Calculated properties

pristine W(110), Si atom (bonded to 4 W of the surface) of reacted SiH2 (split into Si (on W) and 2 × H (on W)), surface coverage 0.88 nm⁻²
functional: r2SCAN+rVV10
remark: other products may be lower
shortest adsorbate–surface Si–W distance: 2.43 angstrom
maximum Si–W bond distance to the substrate: 2.91 angstrom
vertical distance above the highest heavy atom of the adsorbate-free surface: 1.8 angstrom